- chalcopyrite silver indium sulfide (I-42d, no. 122), point defect Hg_Ag, on 1 of 8 sublattice sites: r2SCAN meta-GGA substitution energy 1.04 eV